Calculated properties

BaAuAl2 in Cmcm was studied in r2SCAN, where its electronic density of states N(EF) with SO coupling equals 0.41 per eV per atom.
Within r2SCAN, Ni5IrCu2 in Immm is found to have an electronic density of states N(EF) with SO coupling of 0.96 per eV per atom and a cohesive energy including spin-orbit coupling of 4.59 eV/atom.
Within r2SCAN, Zr2AuGa2 in C2/m is found to have an electronic density of states N(EF) with SO coupling of 0.36 per eV per atom.
Pd3Sb2S2 in I2_13 was studied in r2SCAN, where its electronic density of states N(EF) with SO coupling equals 0.24 per eV per atom.
Within r2SCAN+rVV10, Sb3O2S2 in C2/m is found to have an electronic density of states N(EF) with SO coupling of 0.26 per eV per atom.
YAuZn in P-62m was studied in r2SCAN, where its electronic density of states N(EF) with SO coupling equals 0.57 per eV per atom.
Within r2SCAN, CaZr2Ir2 in I4/mmm is found to have an electronic density of states N(EF) with SO coupling of 0.65 per eV per atom and a cohesive energy including spin-orbit coupling of 5.98 eV/atom.
Within r2SCAN, Ca2PdAu3 in Pmm2 is found to have an electronic density of states N(EF) with SO coupling of 0.33 per eV per atom.
Within r2SCAN, TaRuAs in P-6m2 is found to have an electronic density of states N(EF) with SO coupling of 0.21 per eV per atom.
Within r2SCAN, Gd2Tl in P6_3/mmc is found to have an electronic density of states N(EF) with SO coupling of 0.84 per eV per atom.
Sr2MnPt4Si3 in P-4m2 was studied in r2SCAN, where its electronic density of states N(EF) with SO coupling equals 0.38 per eV per atom.
PtAsTe in P2_13 was studied in r2SCAN, where its electronic density of states N(EF) with SO coupling equals 0.51 per eV per atom.
Within r2SCAN, SrIrAl in Pbcm is found to have an electronic density of states N(EF) with SO coupling of 0.39 per eV per atom.
Within r2SCAN, CoPdPt2 in P4/mmm is found to have an electronic density of states N(EF) with SO coupling of 0.86 per eV per atom.
BaLa2Ag2Sn2 in R-3m was studied in r2SCAN, where its electronic density of states N(EF) with SO coupling equals 0.10 per eV per atom.
Within r2SCAN, Ti2Sn3 in Cmce is found to have an electronic density of states N(EF) with SO coupling of 0.39 per eV per atom.
Ni3CoTe8 in C2/m was studied in r2SCAN+rVV10, where its electronic density of states N(EF) with SO coupling equals 0.43 per eV per atom.
Within r2SCAN+rVV10, NiPd3Te8 in C2/m is found to have an electronic density of states N(EF) with SO coupling of 0.48 per eV per atom.
Within r2SCAN, ThRhSn in P-62m is found to have an electronic density of states N(EF) with SO coupling of 0.23 per eV per atom.
Ag3OsBr9 in Cc was studied in r2SCAN+rVV10, where its electronic density of states N(EF) with SO coupling equals 0.41 per eV per atom.
Within r2SCAN+rVV10, Tl2Cr2GeTe6 in C2/m is found to have an electronic density of states N(EF) with SO coupling of 0.31 per eV per atom.
LiMg2Tl in Fm-3m was studied in r2SCAN, where its electronic density of states N(EF) with SO coupling equals 0.23 per eV per atom.
La5Ga2Sn5 in C2/m was studied in r2SCAN, where its electronic density of states N(EF) with SO coupling equals 0.47 per eV per atom.
SrRhIrGa2 in P4/nmm was studied in r2SCAN, where its electronic density of states N(EF) with SO coupling equals 0.37 per eV per atom.
Within r2SCAN+rVV10, Bi3Sb in Pmm2 is found to have an electronic density of states N(EF) with SO coupling of 0.07 per eV per atom.
Within r2SCAN, Ca4In2Sn5 in P2/m is found to have an electronic density of states N(EF) with SO coupling of 0.39 per eV per atom.
Within r2SCAN+rVV10, U2PtSb4 in P-4m2 is found to have an electronic density of states N(EF) with SO coupling of 0.45 per eV per atom.
Ti3AuC2 MAX phase was studied in r2SCAN, where its electronic density of states N(EF) with SO coupling equals 0.50 per eV per atom.
LaAu2Al4 in Pnma was studied in r2SCAN, where its electronic density of states N(EF) with SO coupling equals 0.24 per eV per atom.
Nb4SnC2Te in P-6m2 was studied in r2SCAN, where its electronic density of states N(EF) with SO coupling equals 0.50 per eV per atom.
Within r2SCAN, FePtSb4 in P2/m is found to have an electronic density of states N(EF) with SO coupling of 0.23 per eV per atom.
Within r2SCAN+rVV10, La6Pt2AsSe3 in C2/m is found to have an electronic density of states N(EF) with SO coupling of 0.70 per eV per atom.